Simulation summary

formula & space group & method & density of states N(E) averaged over approximately E_F ± 0.4 eV [states/eV per atom] \\
\hline
PdV2S2Se4 & C2/m & r2SCAN+rVV10 & 0.254 \\